Simulation summary

A Ga atom (bonded to 4 O; 2.88 Å from the defect) at interstitial H (charge +1; as a hydroxyl; nearest metals In at 2.3 Å, Ga at 2.4 Å, In at 2.5 Å, Ga at 2.6 Å and Ga at 2.9 Å) in glassy InGaZnO4 was studied in LAK on r2SCAN geometries (remark: such values missed their lab check; a learned potential made the glass), where its NQCC C_Q for Ga-71 equals -13.0 MHz.
Within LAK on r2SCAN geometries, a Ga atom (bonded to 5 O; to 4 O without the defect; 2.53 Å from the defect) at interstitial H (charge -1; as a hydroxyl; nearest metals Ga at 2.5 Å, Ga at 2.5 Å, Ga at 2.5 Å, In at 2.5 Å and Ga at 3.1 Å) in amorphous In-Ga oxide (In:Ga = 1:1) (remark: such values missed their lab check; a learned potential made the glass; metals trap two of the electrons, and in HSE06 such forms are almost never as stable as charge +1; includes a lasting rearrangement of the glass) is found to have a NQCC C_Q for Ga-71 of -10.1 MHz.
Within HSE06 on r2SCAN geometries, a Ga atom (bonded to 5 O; to 4 O without the defect; 2.94 Å from the defect) at interstitial H (charge +1; as a hydroxyl; nearest metals In at 2.6 Å, In at 2.6 Å, In at 2.7 Å, Ga at 2.8 Å and Ga at 2.9 Å) in amorphous phase of In-Ga-Zn-O with 3:1:2 cation stoichiometry (remark: such values missed their lab check; a learned potential made the glass) is found to have a NQCC C_Q for Ga-71 of -6.1 MHz.
Within r²SCAN, a Ga atom (bonded to 4 O; to 5 O without the defect; 3.02 Å from the defect) at an O vacancy holding one H (charge +1; as H on metal; the missing O was bonded to 3 Ga; nearest metals Ga at 1.7 Å, Ga at 1.8 Å, Ga at 2.4 Å, Ga at 3.0 Å and Ga at 3.1 Å) in glassy Ga2O3 (remark: such values missed their lab check; a learned potential made the glass; includes a lasting rearrangement of the glass) is found to have a NQCC C_Q for Ga-71 of 22.5 MHz and an electric field gradient asymmetry parameter of 0.76.
A Ga atom (bonded to 5 O; to 4 O without the defect; 3.53 Å from the defect) at interstitial H (charge -1; as H on metal; nearest metals In at 1.8 Å, Zn at 2.2 Å, Zn at 2.9 Å, Zn at 2.9 Å and Ga at 3.1 Å) in amorphous phase of In-Ga-Zn-O with 1:3:2 cation stoichiometry was studied in HSE06 on r2SCAN geometries (remark: such values missed their lab check; a learned potential made the glass; usually not the lowest form at this charge; includes a lasting rearrangement of the glass; the sign means little, as η is near 1), where its NQCC C_Q for Ga-71 equals -20.9 MHz.
Within HSE06 on r2SCAN geometries, a Ga atom (bonded to 5 O; 2.73 Å from the defect) at interstitial H (charge +1; as a hydroxyl; nearest metals Ga at 2.5 Å, Ga at 2.5 Å, Ga at 2.7 Å, Ga at 2.7 Å and Ga at 2.8 Å) in amorphous In-Ga-Zn oxide (In:Ga:Zn = 1:4:1) (remark: such values missed their lab check; a learned potential made the glass) is found to have a NQCC C_Q for Ga-71 of 12.2 MHz.
A Ga atom (bonded to 6 O; 3.79 Å from the defect) at interstitial H (charge +1; as a hydroxyl; nearest metals In at 2.6 Å, Ga at 2.6 Å, In at 2.8 Å, In at 3.1 Å and In at 3.1 Å) in amorphous phase of In-Ga-Zn-O with 3:2:1 cation stoichiometry was studied in HSE06 on r2SCAN geometries (remark: such values missed their lab check; a learned potential made the glass; includes a lasting rearrangement of the glass), where its NQCC C_Q for Ga-71 equals -12.4 MHz.
Within LAK on r2SCAN geometries, a Ga atom (bonded to 6 O; to 5 O without the defect; 3.19 Å from the defect) at interstitial H (charge -1; as a hydroxyl; nearest metals Ga at 2.3 Å, Ga at 2.5 Å, In at 2.7 Å, Ga at 2.9 Å and In at 3.1 Å) in indium gallium oxide (amorphous, 1 In per 2 Ga) (remark: such values missed their lab check; a learned potential made the glass; metals trap two of the electrons, and in HSE06 such forms are almost never as stable as charge +1) is found to have a NQCC C_Q for Ga-71 of 16.2 MHz.
Within LAK on r2SCAN geometries, a Ga atom (bonded to 4 O at 1.81 to 1.89 Å) (the highest in coupling of 3 such) in amorphous In-Ga-Zn oxide (In:Ga:Zn = 1:2:1) (defect-free, quenched sample 4) (remark: such values missed their lab check; a learned potential made the glass) is found to have a NQCC C_Q for Ga-71 of 18.7 MHz.
Within r²SCAN, a Ga atom (neighbours O at 1.91, 1.91, 1.92 and 1.93 Å; H at 1.68 Å; nearest metal Ga at 3.21 Å; 1.68 Å from the defect) at interstitial H (charge -1; as H on metal; nearest metals Ga at 1.7 Å, In at 1.7 Å, Ga at 2.6 Å, In at 2.9 Å and In at 3.4 Å) in indium gallium oxide (amorphous, 3 In per 1 Ga) (remark: such values missed their lab check; a learned potential made the glass; usually not the lowest form at this charge; includes a lasting rearrangement of the glass) is found to have a NQCC C_Q for Ga-71 of 15.5 MHz and an electric field gradient asymmetry parameter of 0.18.
A Ga atom (bonded to 5 O; to 4 O without the defect; 3.67 Å from the defect) at an O vacancy (charge +2; the missing O was bonded to 3 Ga; nearest metals Ga at 2.2 Å, Ga at 2.2 Å, Ga at 2.8 Å, Ga at 3.3 Å and Zn at 3.4 Å) in gallium zinc oxide (amorphous, 2 Ga per 1 Zn) was studied in HSE06 on r2SCAN geometries (remark: such values missed their lab check; a learned potential made the glass; includes a lasting rearrangement of the glass; the sign means little, as η is near 1), where its NQCC C_Q for Ga-71 equals -21.0 MHz.
A Ga atom (bonded to 4 O; 3.95 Å from the defect) at an O vacancy (charge 0; the missing O was bonded to 3 In and 1 Ga; nearest metals In at 1.7 Å, In at 2.0 Å, Ga at 2.2 Å, In at 2.7 Å and Ga at 3.3 Å) in indium gallium oxide (amorphous, 2 In per 1 Ga) was studied in r²SCAN (remark: such values missed their lab check; a learned potential made the glass; includes a lasting rearrangement of the glass), where its NQCC C_Q for Ga-71 equals -14.1 MHz and its electric field gradient asymmetry parameter equals 0.80.